Within r2SCAN, a Cu1 O6 Ta2(100) slab [P-1] (14.6 Å film) (remark: not the ground state) is found to have a maximum site-projected spin moment of 0.701 μ_B.
Within r2SCAN, an Au_In⁰ center (13-fold site) in Ag3 Au1 In2 Ni6 [P3m1] (36-atom cell, from the pure elements) is found to have an E_form of 0.41 eV.
a Cd1 Pb2 Se2 Te1(010) slab [Immm] (9.1 Å film) was studied in HSE06, where its calculated minimum vertical band gap equals 0.882 eV.
Within r2SCANh, a Lu_La center in La2 Mg1 O6 Ti1 [P2₁/c] (1 in 8) is found to have a calculated largest energy gap near the Fermi level of 4.660 eV and a calculated energy separation between the highest filled and lowest empty states of 4.660 eV.